Task: estimate the r²SCAN result for a (010) slab of V15TiO24 [P1, #1] (outermost layer 2 O, subsurface 2 V, 2 O, 2 V, 2 O, 2 O, 2 V, 2 O, 2 V, 2 O, 2 O, 2 V, 2 O, 2 V, 2 O, 2 O and TiV and, on the other side, outermost layer 2 O, subsurface 2 V, 2 O and TiV).
Answer: avg. surface energy γ_s 1.84 J m-2 and average isotropic surface stress (positive = tensile) -0.7 N/m

Task: estimate the r²SCAN result for a (10-11) slab of hexagonal CuS (outermost layer S (out of CuS), subsurface CuS and Cu and, on the other side, outermost layer Cu (out of CuS), subsurface Cu, CuS2, CuS2, Cu, CuS and CuS).
Answer: avg. surface energy γ_s 0.54 J m-2 and average isotropic surface stress (positive = tensile) 0.5 N/m

Task: estimate the r²SCAN result for the (01-12) surface of Co4GaGe3 [R3] (ending in Ge over CoGe and, on the other side, ending in Ga over CoGe).
Answer: avg. surface energy γ_s 1.41 J m-2 and average isotropic surface stress (positive = tensile) 3.6 N/m

Task: estimate the r²SCAN result for a (100) slab of B2 FeV (outermost layer V, subsurface Fe and, on the other side, outermost layer Fe, subsurface V).
Answer: avg. surface energy γ_s 2.69 J m-2 and average isotropic surface stress (positive = tensile) 1.1 N/m